DFT results

1. monoclinic Na2Mn2(C2O4)3·2H2O (P2_1/c, No. 14): r²SCAN+U+rVV10 hole effective mass along the b axis 36 m0
2. monoclinic CsN2H6Cl (C2/c, No. 15): r²SCAN+rVV10 hole mass 7° off the c-axis 6.6 m0, hole effective mass along the b axis 11 m0, effective hole mass along a direction tilted 7° from the normal to the b–c plane 14 m0
3. chalcostibite copper antimony disulfide: r²SCAN+rVV10 hole effective mass along the b axis 2.0 m0, hole effective mass along a 2.0 m0, hole effective mass along the c axis 3.4 m0
4. monoclinic CoNb2P6O21 (P2_1/c, No. 14): r²SCAN+U hole effective mass along the b axis 32 m0
5. monoclinic tetraphosphorus heptoxide (P2_1/c, No. 14): r²SCAN+rVV10 hole mass 3° off [10−1] 1.7 m0, hole effective mass along the b axis 2.3 m0, effective hole mass along a direction tilted 25° from the normal to the b–c plane 7.2 m0
6. monoclinic (NH4)2C4N12 (C2/m, No. 12): r²SCAN+rVV10 hole effective mass along the b axis 21 m0, hole mass 3° off [10−1] 21 m0
7. monoclinic Li2Fe3P4O14 (P2_1/c, No. 14): r²SCAN+U hole effective mass along the b axis 14 m0
8. C9H12N4O (P21): r²SCAN+rVV10 hole effective mass along the b axis 1.4 m0